Calculated properties

hydroxylated α-Al2O3(0001), with 15.3 bridging OH per nm², C atom (in C2H6Ga; bonded to 3 H and Ga; one of 2 alike) of the adsorbed product of the step O-H* + GaMe3 → O-GaMe2* + CH4, coverage 0.73 per nm²
functional: r²SCAN ΔSCF on r²SCAN+rVV10 geometries
remark: not checked against measurements; the product may have lower forms
core-level C 1s binding-energy shift (relative to C bonded to 3 H and Ga in gaseous GaMe3): -1.99 eV
initial-state part of the C 1s shift (relative to C bonded to 3 H and Ga in gaseous GaMe3): -1.08 eV

bare (111)-oriented aluminum surface, C atom (in C6H7; bonded to 3 H and C) of reacted Pt(MeCp)Me3 (split into C3H9Pt (on Al) and C6H7 (on Al)), coverage 0.91 × 10¹⁴ cm⁻²
functional: RPBE ΔSCF on r²SCAN+rVV10 geometries
remark: not checked against measurements; other products may be lower; the hole is probably overscreened in this small cell; a charge-transfer final state, so the main line may lie higher
core-level C 1s binding-energy shift (relative to C bonded to 3 H and C in gaseous Pt(MeCp)Me3, after adding the adsorbate-free surface's work function): -1.20 eV

a-HfO2 with OH coverage of 6.7 nm⁻², C atom (bonded to 3 H and Al; one of 2 alike) of intact adsorbed AlHMe2, coverage 0.84 × 10¹⁴ cm⁻²
functional: HSE06 ΔSCF on r²SCAN+rVV10 geometries
remark: not checked against measurements; one small patch, and a learned potential made the glass
core-level C 1s binding-energy shift (relative to C bonded to 3 H and Al in gaseous AlHMe2): -1.93 eV

a-SiO2 with OH coverage of 4.1 nm⁻², C atom (in C2H5OSi; bonded to 3 H and C) of the adsorbed product of the step O-H* + (O)2Si(OEt)2* → (O)3Si(OEt)* + EtOH (earlier: Si(OEt)4 binds at O-H and loses OEt as EtOH, then the grafted group loses OEt as EtOH to another O-H), coverage 0.69 × 10¹⁴ cm⁻²
functional: PBEsol ΔSCF on r²SCAN+rVV10 geometries
remark: not checked against measurements; one small patch, and a learned potential made the glass; the surface is metastable, as it has a lower form; the product may have lower forms
core-level C 1s binding-energy shift (relative to C bonded to 3 H and C in gaseous Si(OEt)4): -0.13 eV

OH-terminated m-ZrO2(-111) (4.5 bridging OH nm⁻²), C atom (bonded to 3 H and N; one of 6 alike) of intact adsorbed ZrCp(NMe2)3, coverage 0.75 × 10¹⁴ cm⁻²
functional: PBEsol ΔSCF on r²SCAN+rVV10 geometries
remark: not checked against measurements; partly dissociated, with a bond stretched by over 18%; a bond of the surface opens
core-level C 1s binding-energy shift (relative to C bonded to 3 H and N in gaseous ZrCp(NMe2)3): -1.17 eV

bare MgO(100) surface, C atom (bonded to 3 H and N; one of 4 alike) of intact adsorbed SiMe2(NMe2)2, coverage 0.71 × 10¹⁴ cm⁻²
functional: PBEsol ΔSCF on r²SCAN+rVV10 geometries
remark: not checked against measurements
core-level C 1s binding-energy shift (relative to C bonded to 3 H and N in gaseous SiMe2(NMe2)2): -0.42 eV

bare β-Si3N4 (0001) surface, C atom (in C4H10AlO; bonded to 3 H and Al) of the adsorbed product of the step AlMe2(OiPr) → AlMe(OiPr)* + Me*, coverage 0.67 × 10¹⁴ cm⁻²
functional: HSE06 ΔSCF on r²SCAN+rVV10 geometries
remark: not checked against measurements; the surface is metastable, as it has a lower form; the product may have lower forms
core-level C 1s binding-energy shift (relative to C bonded to 3 H and Al in gaseous AlMe2(OiPr)): -0.71 eV

clean anatase TiO2(101), C atom (bonded to 2 C and N) of intact adsorbed aniline, coverage 0.86 × 10¹⁴ cm⁻²
functional: r²SCAN ΔSCF on r²SCAN+rVV10 geometries
remark: not checked against measurements
core-level C 1s binding-energy shift (relative to C bonded to N and 2 C in gaseous aniline): -0.05 eV
initial-state part of the C 1s shift (relative to C bonded to N and 2 C in gaseous aniline): 1.22 eV
final-state (screening) part of the C 1s shift (relative to C bonded to N and 2 C in gaseous aniline): -1.27 eV

bare InP(110), C atom (bonded to 3 H and Si; one of 3 alike) of intact adsorbed SiMe3(NMe2), coverage 0.68 per nm²
functional: r²SCAN ΔSCF on r²SCAN+rVV10 geometries
remark: not checked against measurements
core-level C 1s binding-energy shift (relative to C bonded to 3 H and Si in gaseous SiMe3(NMe2)): -0.19 eV
initial-state part of the C 1s shift (relative to C bonded to 3 H and Si in gaseous SiMe3(NMe2)): 1.10 eV
final-state (screening) part of the C 1s shift (relative to C bonded to 3 H and Si in gaseous SiMe3(NMe2)): -1.29 eV

(010)-oriented β-Ga2O3 with a hydroxylated surface (terminal OH: 5.8 × 10¹⁴ cm⁻², bridging OH: 5.8 × 10¹⁴ cm⁻²), C atom (in C4H10GaO3; bonded to 2 H, O and C) of the adsorbed product of the step O-GaEt2* + O3 → O-GaEt(CH2CH2-OOOH)* (earlier: GaEt3 binds at O-H and loses Et as C2H6), coverage 0.73 × 10¹⁴ cm⁻²
functional: HSE06 ΔSCF on r²SCAN+rVV10 geometries
remark: not checked against measurements; the product may have lower forms
core-level C 1s binding-energy shift (relative to C bonded to 3 H and C in gaseous GaEt3): 1.24 eV

a-Ta2O5 with OH coverage of 4.7 nm⁻², C atom (in C9H21O3Ti; bonded to H, O and 2 C; one of 3 alike) of the adsorbed product of the step O-H* + Ti(OiPr)4 → O-Ti(OiPr)3* + iPrOH, coverage 0.79 × 10¹⁴ cm⁻²
functional: HSE06 ΔSCF on r²SCAN+rVV10 geometries
remark: not checked against measurements; one small patch, and a learned potential made the glass; the surface is metastable, as it has a lower form; the product may have lower forms
core-level C 1s binding-energy shift (relative to C bonded to H, O and 2 C in gaseous Ti(OiPr)4): -0.77 eV

nitrided 4H-SiC(11-20)/SiO2 stack, C atom (bonded to 1 C at 1.65 Å and 3 Si at 1.92 to 1.94 Å; bonded to the added C; 3.8 Å into the 4H-SiC from the interface) at C on Si's site (charge 0; 3.7 Å into the 4H-SiC from the interface) in a stack
functional: r²SCAN ΔSCF on HSE06 geometries
remark: atoms' shifts narrowly missed their lab check; one small model of the interface
core-level C 1s binding-energy shift (relative to the mean line inside the 4H-SiC without the defect): 0.67 eV